| compound | space group | case | theory | result |
|---|---|---|---|---|
| cubic FeLuO6Sr2 | #225 | - | LAK | formation energy per atom -2.8 eV atom⁻¹ |
| rhombohedral AsBiLaLu | #160 | -1.5% biaxial strain in the (0001) plane | r²SCAN | volume 29 Å³ per atom |
| monoclinic MnOsSi2 | #4 | at 3 GPa | PBEsol+DMFT | calculated electronic band gap 0.0 eV |
| tetragonal GeHfNbTi | #99 | - | r²SCAN | N(E) within ~0.2 eV of E_F 0.712 states/eV per atom; Fermi velocity averaged over the Fermi surface 3.455 10⁵ m/s; Hill-averaged shear modulus G_H 48.32 GPa; VRH-averaged elastic modulus E 129.7 GPa; c11 176.8 GPa; c12 133.6 GPa |